Calculated properties

compound  space group  system  functional  remark  result
3C-SiC  F-43m  Mo on Si's site, 3C polytype, charge 0, spin 1, about Td symmetry, nucleus: C with 4 Si at 1.88 to 1.89 Å, 4.78 Å from the atom with the most spin, mean of 12 alike  r²SCAN on HSE06 geometries  -  site spin magnetisation (Voronoi-cell integration) 0.004 electrons
HfZrO4  Pc  F on O's site next to Sc on Hf's site, polar orthorhombic phase, Hf and Zr in alternate (001) planes, charge -1, spin 1/2, on the O site with 2 Hf and 1 Zr at a mean 2.11 Å, about C1 symmetry, nucleus: Sc with 6 O at 2.11 to 2.34 Å and 1 F at 2.13 Å, part of the defect, 3.97 Å from the atom with the most spin  DD-PBE0 on HSE06 geometries  -  site spin magnetisation (Voronoi-cell integration) 0.002 electrons
HfO2  Pca21  La on Hf's site next to interstitial H, charge +1, spin 1/2, about C1 symmetry, nucleus: Hf with 7 O at 2.02 to 2.29 Å, 2.09 Å from the atom with the most spin  r²SCAN on HSE06 geometries  a lower, rearranged state exists; the electron may be partly the host's own  site spin magnetisation (Voronoi-cell integration) -0.010 electrons
Si  -  Ga_Si-Crᵢ, charge +1, spin 2, about Cs symmetry, nucleus: Cr with 1 Ga at 2.46 Å and 9 Si at 2.52 to 2.82 Å, part of the defect and with the most spin  r²SCAN on HSE06 geometries  -  site spin magnetisation (Voronoi-cell integration) 3.527 electrons
GaP  -  N_P-V_Ga, charge -1, spin 1, about C3v symmetry, nucleus: Ga with 4 P at 2.36 to 2.37 Å, 4.6 Å from the atom with the most spin, mean of 6 alike  hybrid DFT (HSE06)  -  site spin magnetisation (Voronoi-cell integration) -0.001 electrons; N_s↑ − N_s↓ in the atom's PAW sphere -0.001 electrons; PAW-sphere p spin population of the atom -0.002 electrons; d-orbital spin population in the atom's PAW sphere 0.001 electrons
cassiterite (SnO₂)  -  point defect Mn_Sn, charge 0, spin 3/2, about D2h symmetry, nucleus: Mn with 6 O at 1.94 to 1.96 Å, part of the defect and with the most spin  r²SCAN on HSE06 geometries  -  site spin magnetisation (Voronoi-cell integration) 2.913 electrons
quartz (SiO₂)  P3₂21, #154  Ge_Si-Sn_Si, charge -1, spin 1/2, about C1 symmetry, nucleus: O with 1 Si at 1.59 Å and 1 Sn at 2.02 Å, 2.02 Å from the atom with the most spin  r²SCAN on HSE06 geometries  a lower, rearranged state exists  site spin magnetisation (Voronoi-cell integration) 0.157 electrons
α-Al2O3  R-3c  Cr on Al's site, charge +1, spin 1, about C1 symmetry, nucleus: Cr with 6 O at 1.84 to 1.96 Å, part of the defect and with the most spin  PBEsol on HSE06 geometries  -  site spin magnetisation (Voronoi-cell integration) 1.876 electrons
cubic Y₂O₃  Ia3̄, #206  Ge_Y-Si_Y, charge +1, spin 1/2, on the Y site with 6 O at a mean 2.28 Å and the Y site with 6 O at a mean 2.28 Å, about C1 symmetry, nucleus: Si with 4 O at 1.66 to 1.69 Å, part of the defect, 3.97 Å from the atom with the most spin  DD-PBE0 on HSE06 geometries  this charge is never the stable one  site spin magnetisation (Voronoi-cell integration) 0.001 electrons
β-Si₃N₄  P6₃/m, #176  point defect Irᵢ, charge +2, spin 1/2, about Ci symmetry, nucleus: Si with 4 N at 1.72 to 1.81 Å, 3.45 Å from the atom with the most spin, mean of 2 alike  DD-PBE0 on HSE06 geometries  -  site spin magnetisation (Voronoi-cell integration) 0.000 electrons
zircon-type HfSiO₄  -  B_Si-Si_Hf, charge 0, spin 1/2, about C1 symmetry, nucleus: Hf with 8 O at 2.00 to 2.49 Å, 2.49 Å from the atom with the most spin  PBEsol on HSE06 geometries  a lower, rearranged state exists  site spin magnetisation (Voronoi-cell integration) -0.009 electrons
GaAs  -  N_As-Se_As, charge 0, spin 1/2, about Cs symmetry, nucleus: Ga with 1 N at 2.07 Å and 3 As at 2.49 to 2.50 Å, 3.29 Å from the atom with the most spin  DD-PBE0 on HSE06 geometries  this charge is never the stable one; the cell is far too small for this state  site spin magnetisation (Voronoi-cell integration) 0.028 electrons
hexagonal La₂O₃  P3̄m1, #164  point defect Sc_La, charge -1, spin 1/2, about Cs symmetry, nucleus: La with 7 O at 2.36 to 2.87 Å, 3.8 Å from the atom with the most spin, mean of 2 alike  PBEsol on HSE06 geometries  the cell is far too small for this state  site spin magnetisation (Voronoi-cell integration) 0.063 electrons
zinc-blende SiGe  -  point defect Re_Si, an ordered alloy, charge 0, spin 1/2, about D2d symmetry, nucleus: Ge with 3 Si at 2.41 Å and 1 Re at 2.42 Å, 2.42 Å from the atom with the most spin, mean of 4 alike  r²SCAN on HSE06 geometries  -  site spin magnetisation (Voronoi-cell integration) -0.009 electrons